{"compound": "alpha-gadolinium metaborate", "method": "DFT-PBE", "net magnetic moment μ [μB/atom]": 0.00}
{"compound": "Mg3VO4", "space_group": "P2/c", "method": "DFT (r2SCAN)", "V/N [Å3/atom]": 9.4}
{"compound": "Rb3NiO2", "space_group": "P42/mnm, No. 136", "method": "r2SCAN+rVV10", "formation energy per atom [eV atom⁻¹]": -1.15}
{"compound": "LiCo3S8", "space_group": "R-3, No. 148", "system": "double counting: fixed, kelvin: 600", "method": "PBEsol+DMFT at 600 K with a fixed double counting, paramagnetic", "paramagnetic DMFT band gap [eV]": 0.0, "m*/m_band (DMFT)": 2.0, "DMFT electronic specific heat coefficient per formula unit [mJ/(mol K²)]": 43.4, "maximum persistent local moment μ_loc (one Cartesian component, paramagnetic DMFT) [Bohr magnetons]": 0.5, "max. local √⟨m_z²⟩ (DMFT) [Bohr magnetons]": 1.43}
{"compound": "Rb3Sb7", "space_group": "R3m", "method": "HSEsol", "formation energy per atom [eV atom⁻¹]": -0.26}
{"compound": "Mn3Ge2Sb", "space_group": "P63/mmc, No. 194", "method": "DFT (r2SCAN)", "formation energy per atom [eV atom⁻¹]": -0.13}
{"compound": "Pd3Bi2S2", "space_group": "R-3m", "method": "DFT (r2SCAN)", "formation energy per atom [eV atom⁻¹]": -0.33}
{"compound": "Ru3As2P4", "space_group": "Pnnm, No. 58", "method": "hybrid DFT (HSE06)", "theoretical band gap [eV]": 0.99}